Within r²SCAN, interstitial C at the coincidence interface of NiAl(110) with Ta-terminated WC-type TaN(0001) (areal solute density 1/1.51 nm⁻², commensurate 13:20 surface cells, θ = 16.1°, ε(TaN) = 1.5%, -0.6%) (remark: not checked against measurements; an idealized interface, with no sites tried inside the TaN) is found to have a segregation energy from an interstitial site in bulk NiAl (negative if bound) (most stable site) of -3.01 eV.
Within r²SCAN, interstitial O at the coincidence interface of NiAl(110) with bcc Ta(110) (one solute atom per 0.70 nm², with Ta strained 0.1% and 0.1% to fit a 2:3 surface-cell match at 0° rotation) (remark: not checked against measurements; an idealized interface, with no sites tried inside the Ta) is found to have a segregation energy from an interstitial site in bulk NiAl (negative if bound) (most stable site) of -3.81 eV.
the Σ3 (111)[11̄0] symmetric tilt grain boundary in CsCl-type NiAl with interstitial F (1 solute atom per 0.57 nm²) was studied in RPBE (remark: not checked against measurements), where its segregation energy from an interstitial site in bulk NiAl (negative if bound) (most stable site) equals -1.35 eV.
Within r²SCAN, interstitial F at the coincidence interface of NiAl(110) with O-terminated α-quartz SiO2(0001) (one solute atom per 1.74 nm², matched at 15:8 surface cells, rotated by 30°, SiO2 strained by 2.9% and 0.8%) (remark: not checked against measurements; an idealized interface, with no sites tried inside the SiO2; the partner has distorted) is found to have a segregation energy from an interstitial site in bulk NiAl (negative if bound) (most stable site) of -4.24 eV.
Within r²SCAN, carbon incorporated interstitially at the coincidence phase boundary between (110)-oriented NiAl and (0001)-oriented ruthenium (8:15 surface-cell matching with a 30° twist, ruthenium strained in plane by -0.2% and -2.2%, one interstitial solute per 0.93 nm² at its most stable site) (remark: not checked against measurements; an idealized interface, with no sites tried inside the Ru) is found to have a segregation energy from an interstitial site in bulk NiAl (negative if bound) of -2.37 eV.